We ran r²SCAN+U on Ni2PaTeO8 (Cmmm) and found that its theoretical VBM–CBM gap is 0.00 eV. When ScTiSnN (P6_3mc) is calculated with HSE06, the theoretical VBM–CBM gap is 0.00 eV.